Simulation summary

[r2SCAN] tungsten carbide (P-6m2), WC-type phase, biaxial tension in (0001), εxx = εyy, σzz = 0, z normal to the plane: strain energy at 0.8% biaxial strain = 3.7 meV/atom, strain energy at 2% biaxial strain = 22.6 meV/atom, strain energy at 4% biaxial strain = 86.4 meV/atom, strain energy at 6% biaxial strain = 185.1 meV/atom, strain energy at 8% biaxial strain = 313.2 meV/atom, strain energy at 10% biaxial strain = 465.7 meV/atom